{"formula": "a-GaZnO (Ga:Zn = 5:1)", "case": "O atom (bonded to 2 Ga and 1 Zn at 1.83 to 2.04 Å), defect-free quenched configuration #6", "xc": "r2SCAN", "remark": "such values missed their lab check; a learned potential made the glass", "¹⁷O C_Q [MHz]": 5.77, "η_Q": 0.61}
{"formula": "amorphous In-Zn oxide (In:Zn = 5:1)", "case": "O atom (bonded to 2 In and 1 Zn at 2.00 to 2.10 Å), defect-free, quenched sample 4", "xc": "HSE06 on r2SCAN geometries", "remark": "such values missed their lab check; a learned potential made the glass", "¹⁷O C_Q [MHz]": 3.54}
{"formula": "amorphous In2O3", "case": "O atom (bonded to 3 In; 2.96 Å from the defect) at two interstitial H from a split H2 (charge 0; as one H on metal and a hydroxyl; the metals nearest to either H are In at 1.9 Å, In at 2.1 Å, In at 2.6 Å, In at 2.6 Å and In at 3.1 Å)", "xc": "LAK on r2SCAN geometries", "remark": "such values missed their lab check; a learned potential made the glass; includes a lasting rearrangement of the glass; the sign means little, as η is near 1", "¹⁷O C_Q [MHz]": -4.33}
{"formula": "a-InGaO (In:Ga = 1:5)", "case": "O atom (bonded to 1 In and 3 Ga; 2.98 Å from the defect) at an O vacancy with two H 4.0 and 5.8 Å away (charge +2; as one H on metal and a hydroxyl; the missing O was bonded to 3 Ga; the metals nearest to the vacant site are Ga at 2.1 Å, Ga at 2.2 Å, Ga at 2.6 Å, Ga at 2.8 Å and Ga at 3.0 Å)", "xc": "r2SCAN", "remark": "such values missed their lab check; a learned potential made the glass; includes a lasting rearrangement of the glass", "¹⁷O C_Q [MHz]": 3.20, "η_Q": 0.38}
{"formula": "a-GaZnO (Ga:Zn = 1:1)", "case": "O atom (bonded to 4 Zn; 3.21 Å from the defect) at interstitial H (charge -1; as a hydroxyl; nearest metals Zn at 2.5 Å, Zn at 2.6 Å, Zn at 3.0 Å, Ga at 3.0 Å and Zn at 3.2 Å)", "xc": "HSE06 on r2SCAN geometries", "remark": "such values missed their lab check; a learned potential made the glass; metals trap two of the electrons", "¹⁷O C_Q [MHz]": -1.94}
{"formula": "a-GaZnO (Ga:Zn = 2:1)", "case": "O atom (bonded to 3 Ga; 2.70 Å from the defect) at an O vacancy holding two H (charge +2; as one H on metal and a hydroxyl; the missing O was bonded to 2 Ga and 1 Zn; nearest metals Zn at 1.7 Å, Ga at 1.8 Å, Ga at 3.1 Å, Ga at 3.3 Å and Ga at 3.3 Å)", "xc": "HSE06 on r2SCAN geometries", "remark": "such values missed their lab check; a learned potential made the glass; includes a lasting rearrangement of the glass", "¹⁷O C_Q [MHz]": 6.54}
{"formula": "amorphous In-Ga-Zn oxide (In:Ga:Zn = 2:3:1)", "case": "O atom (bonded to 3 Ga; to 1 In and 3 Ga without the defect; 2.73 Å from the defect) at an O vacancy holding two H (charge +2; as one H on metal and a hydroxyl; the missing O was bonded to 1 In and 2 Ga; nearest metals Ga at 1.8 Å, In at 2.2 Å, Ga at 2.5 Å, Ga at 3.4 Å and Ga at 3.8 Å)", "xc": "HSE06 on r2SCAN geometries", "remark": "such values missed their lab check; a learned potential made the glass", "¹⁷O C_Q [MHz]": -3.49}
{"formula": "amorphous In-Ga-Zn oxide (In:Ga:Zn = 2:1:2)", "case": "O atom (bonded to 2 In and 1 Zn; to 2 In and 2 Zn without the defect; 1.57 Å from the defect) at interstitial H (charge -1; as a hydroxyl; nearest metals Zn at 2.6 Å, In at 2.6 Å, In at 2.9 Å, In at 2.9 Å and In at 3.0 Å)", "xc": "LAK on r2SCAN geometries", "remark": "such values missed their lab check; a learned potential made the glass; it may ionize in a larger cell; metals trap two of the electrons, and in HSE06 such forms are almost never as stable as charge +1", "¹⁷O C_Q [MHz]": 2.21}
{"formula": "a-InGaZnO (In:Ga:Zn = 1:1:4)", "case": "O atom (bonded to 1 Ga and 2 Zn at 1.82 to 1.98 Å), defect-free quenched configuration #6", "xc": "r2SCAN", "remark": "such values missed their lab check; a learned potential made the glass", "¹⁷O C_Q [MHz]": 4.74, "η_Q": 0.12}
{"formula": "a-InGaO (In:Ga = 2:1)", "case": "O atom (bonded to 2 In and 1 Ga; 2.91 Å from the defect) at an O vacancy (charge 0; the missing O was bonded to 1 In and 2 Ga; nearest metals In at 1.8 Å, Ga at 1.8 Å, Ga at 2.7 Å, Ga at 3.0 Å and In at 3.6 Å)", "xc": "r2SCAN", "remark": "such values missed their lab check; a learned potential made the glass; the structure isn't a minimum in HSE06; it may ionize in a larger cell", "¹⁷O C_Q [MHz]": -4.64, "η_Q": 0.85}
{"formula": "a-InGaZnO (In:Ga:Zn = 5:1:6)", "case": "O atom (bonded to 3 In and 1 Zn at 2.00 to 2.28 Å), defect-free quenched configuration #5", "xc": "r2SCAN", "remark": "such values missed their lab check; a learned potential made the glass; the sign means little, as η is near 1", "¹⁷O C_Q [MHz]": 1.77, "η_Q": 0.90}
{"formula": "amorphous Ga-Zn oxide (Ga:Zn = 1:5)", "case": "O atom (bonded to 4 Zn at 1.94 to 2.12 Å), defect-free, quenched sample 6", "xc": "r2SCAN", "remark": "such values missed their lab check; a learned potential made the glass; the sign means little, as η is near 1", "¹⁷O C_Q [MHz]": 1.45, "η_Q": 0.91}
{"formula": "a-InGaZnO (In:Ga:Zn = 1:3:6)", "case": "O atom (bonded to 1 In, 1 Ga and 2 Zn; 3.14 Å from the defect) at an O vacancy (charge 0; the missing O was bonded to 3 In and 1 Zn; nearest metals In at 2.0 Å, Zn at 2.4 Å, In at 2.5 Å, In at 2.5 Å and In at 3.0 Å)", "xc": "LAK on r2SCAN geometries", "remark": "such values missed their lab check; a learned potential made the glass; it may ionize in a larger cell", "¹⁷O C_Q [MHz]": 2.07}
{"formula": "a-InGaZnO (In:Ga:Zn = 5:1:3)", "case": "O atom (bonded to 2 In and 2 Zn; 3.00 Å from the defect) at interstitial H (charge +1; as a hydroxyl; nearest metals Zn at 2.6 Å, In at 2.6 Å, In at 2.7 Å, In at 2.7 Å and In at 2.8 Å)", "xc": "LAK on r2SCAN geometries", "remark": "such values missed their lab check; a learned potential made the glass", "¹⁷O C_Q [MHz]": -1.63}
{"formula": "a-InGaO (In:Ga = 1:1)", "case": "O atom (bonded to 1 In and 2 Ga; 2.63 Å from the defect) at interstitial H (charge -1; as H on metal; nearest metals In at 1.7 Å, Ga at 2.7 Å, In at 2.8 Å, Ga at 2.8 Å and Ga at 3.4 Å)", "xc": "r2SCAN", "remark": "such values missed their lab check; a learned potential made the glass; usually not the lowest form at this charge", "¹⁷O C_Q [MHz]": 4.49, "η_Q": 0.76}
{"formula": "a-GaZnO (Ga:Zn = 1:2)", "case": "O atom (bonded to 1 Ga and 2 Zn; 3.98 Å from the defect) at an O vacancy with one H 2.1 Å away (charge +1; as H on metal; the missing O was bonded to 3 Ga; the metals nearest to the vacant site are Ga at 1.9 Å, Ga at 2.2 Å, Ga at 2.4 Å, Zn at 2.6 Å and Zn at 2.7 Å)", "xc": "r2SCAN", "remark": "such values missed their lab check; a learned potential made the glass", "¹⁷O C_Q [MHz]": 5.09, "η_Q": 0.46}